Calculated properties

Formula & Space group & Case & Method & Remark & Distance r(Al–C) to the nearest C (counting atoms neighbouring Al or its initial position) [Å] & Al–C stretching force constant for the nearest C among the neighbors of Al and of its initial site [eV/Å²] & Aluminum–carbon separation (2nd–3rd closest C atoms neighbouring Al or its initial position) [Å] & Al–C bond-stretching force constant k (2nd–3rd closest C among the neighbours of Al and of its original site) [eV/Å²] & Length of each of the 2 shortest Al–Si contacts, counting neighbors of Al and of its unrelaxed position [Å] & Al–Si stretching force constant for the 2 nearest Si atoms among the neighbors of Al and of its initial site [eV/Å²] \\
\hline
4H-SiC & P63mc & Al on C's site, 4H polytype, hexagonal (h) C site, charge +3, 2 unpaired electrons, Al relaxed off the site, like an interstitial beside a vacancy & GGA-PBEsol & its small supercell probably lowers the symmetry; from a small supercell, whose images affect the defect strongly & 2.01 & 7.1 & 2.03 & 5.4 & 2.26 & 11.6 \\